{"compound": "h-BN", "space_group": "P63/mmc", "system": "vacancy of N next to interstitial H, at the measured lattice, charge +1, spin 1/2, about Cs symmetry, nucleus: B with 3 N at 1.44 to 1.49 Å, 2.43 Å from the atom with the most spin, mean of 2 alike", "method": "HSE06 hybrid DFT", "remark": "this charge is never the stable one; in a test radical the isotropic part was over 25% off the all-electron value", "isotropic ¹¹B hyperfine coupling a [MHz]": 6.62, "axial ¹¹B hyperfine coupling b (A∥ = a + 2b) [MHz]": 0.89}